DFT results

[r2SCAN] Co replacing Al at the Σ11(113)[11̄0] symmetric tilt GB of L1_2-Al₃Sc, energetically preferred site, 1.11 nm² of boundary area per solute atom: d_min(Co-Al) at the Co solute = 2.60 angstrom, d_min(Co-Sc) at the Co solute = 2.85 angstrom, net Bader charge of the Co solute = -1.05 e, local magnetic moment of the Co solute from Hirshfeld analysis = 1.52 μB, Co solute Voronoi volume = 16.0 Å³
[r2SCAN] Co substituting for Cu at the coincidence interface of Al-terminated θ-CuAl2(001) with TiN(001), most stable site, one solute atom per 0.72 nm², matched at 1:4 surface cells, rotated by 0°, TiN strained by 0.3% and 0.3% (remark: an idealized interface, with no sites tried inside the TiN): d_min(Co-Al) at the Co solute = 2.37 angstrom, d_min(Co-Cu) at the Co solute = 2.54 angstrom, d_min(Co-Ti) at the Co solute = 3.26 angstrom, net Bader charge of the Co solute = -3.80 e, local magnetic moment of the Co solute from Hirshfeld analysis = 0.00 μB, Co solute Voronoi volume = 12.1 Å³